Si(CH₃)(OH)₂–OH + HF·H₃O⁺ (aqueous Si–O cleavage, low-k OSG cluster model), 3 extra explicit H2O, [preassociated etchant] = 1 M, associative mechanism; r2SCAN-D4/SMD//B3LYP-D4 (remark: this method missed its lab check; the change with temperature is unreliable); lg(k/s⁻¹) per bond from Eyring theory at 80 °C and c(preassociated etchant) = 1 mol/L 2.4
C₂H₄* → CH₂CH* + H* on Al/Co-terminated CoAl(110); rev-vdW-DF2; d_TS(C-H), breaking bond 1.70 Å; magnitude of the imaginary vibrational wavenumber at the saddle point, slab kept rigid 691 cm^-1; net QTAIM charge on the adsorbate in the transition state -0.79 e; zero-point energy correction to the forward activation energy -0.13 eV
amorphous InZnO_x (In/Zn = 1/1), H atom (neighbours Zn at 1.59 Å (which has 3 O), Zn at 1.78 Å (3 O); nearest O at 2.58 and 2.63 Å) at an O vacancy holding one H (charge -1; as H on metal; the missing O was bonded to 2 In and 1 Zn; nearest metals In at 1.6 Å, In at 1.8 Å, Zn at 2.3 Å, In at 3.2 Å and In at 3.3 Å); DFT-r2SCAN (remark: such values missed their lab check, which had only other elements; a learned potential made the glass; the structure isn't a minimum in HSE06; it may ionize in a larger cell; metals trap two of the electrons, and in HSE06 such forms are almost never as stable as charge +1); ²H quadrupole coupling C_Q (eQV_zz/h) 0.053 MHz; η_Q 0.59
InP (indium phosphide), Sn incorporated on the In sublattice, [defect] = 1×10²⁰ cm⁻³, q = +1, ignoring scattering from mobile carriers; HSE06 (partly with r2SCAN force constants) + T-matrix and Boltzmann transport (remark: the same calculation in r2SCAN missed its lab check on dopants that give free carriers; the defect's scattering is probably a little low); lattice thermal conductivity at 300 K with defect scattering from force-constant changes only 59.0 W m-1 K-1
Al7BN8 (Cm), Mg on B's site, an ordered alloy, with the pure elements as reservoirs; rev-vdW-DF2 with HSE06 band edges (remark: not converged with the cell's size; not checked against measurements); formation energy with the Fermi level at midgap -1.10 eV; thermodynamically stable charge state at E_F = E_VBM + E_g/2 -1 e
monoclinic HfO2 (P21/c), P on Hf's site, charge +1, atom: Hf with 6 O at 1.97 to 2.24 Å, 4.0 Å from the defect; HSE06 ΔSCF on r2SCAN geometries (remark: such values missed their lab check, which had only other elements; the frozen core may make Hf's shifts 10 to 20% too large); ΔBE(Hf 4f) vs. defect-free bulk 0.21 eV
dimerized Ge(100)-(2×1) slab with one Ge–OH and one Ge–H bond per dimer (all Ge–OH on the same side of the row), band of the Ge-H stretch of GeH bonded to three Ge (one mode per cell) at the reacting site after the step O-H* + Hf(NMe2)4 → O-Hf(NMe2)3* + HNMe2, lateral cell size 1.3 nm²; DFT-PBEsol (remark: the product may have lower forms); d_avg of the bonds involved in the stretching mode 1.548 Å
Lu3Ge4 (Cmcm), r2SCAN structure, axes a < b < c; LAK; areal ballistic conductance for transport normal to the (001) plane 0.296 ×10¹⁵ S/m²; areal ballistic conductance for transport normal to the (100) plane 0.322 ×10¹⁵ S/m²; areal ballistic conductance for transport normal to the (010) plane 0.250 ×10¹⁵ S/m²; areal ballistic conductance for transport normal to the (110) plane 0.313 ×10¹⁵ S/m²; areal ballistic conductance for transport normal to the (101) plane 0.320 ×10¹⁵ S/m²; areal ballistic conductance for transport normal to the (011) plane 0.254 ×10¹⁵ S/m²
NH₂/NH-terminated β-Si₃N₄(0001) (6.0 NH₂ nm⁻², 6.0 NH nm⁻²), band of the symmetric N-H stretch of NH2 bonded to Si (one mode per cell) at the reacting site after the step Mo(CO)6 → Mo(CO)5* + CO, lateral cell size 1.5 nm²; DFT-PBEsol (remark: not checked against measurements; the product may have lower forms); out-of-plane IR intensity per cell 0.6 km/mol
an O vacancy near the interface of amorphous Al2O3 on amorphous InGaZnO4, 2.5 Å into the amorphous InGaZnO4 from interface 2, at a site bonded to 1 Ga + 2 In + 1 Zn; DFT-HSE06 (remark: one site in one model; shallow levels aren't counted; a nearby site is lower; a lower state of another sort isn't counted; a lower structure may be missing); equilibrium trap charge state with E_F at E_v of a-InGaZnO₄ 2 e; thermodynamically stable charge state for E_F at the a-InGaZnO₄ CBM 0.00 e
amorphous SiO2 with 4.1 OH per nm², band of the Si-H stretch of SiH bonded to two Cl and O (one mode per cell) at the reacting site before the step O-SiHCl2* + H2O → O-SiHCl(OH)* + HCl (earlier: SiHCl3 binds at O-H and loses Cl as HCl), 1.5 nm² cell; rev-vdW-DF2 (remark: not checked against measurements; one small patch, and a learned potential made the glass); out-of-plane IR intensity per cell 8.2 km/mol
amorphous InGaZnO4, O atom (bonded to 2 In and 2 Ga; 2.79 Å from the defect) at an O vacancy holding one H (charge -1; as H on metal; the missing O was bonded to 1 In, 1 Ga and 1 Zn; nearest metals Ga at 1.8 Å, Zn at 2.1 Å, In at 2.6 Å, Zn at 2.7 Å and Zn at 3.3 Å); DFT-r2SCAN (remark: such values missed their lab check; a learned potential made the glass; it may ionize in a larger cell; metals trap two of the electrons, and in HSE06 such forms are almost never as stable as charge +1; includes a lasting rearrangement of the glass); ¹⁷O C_Q 1.87 MHz; η_Q 0.49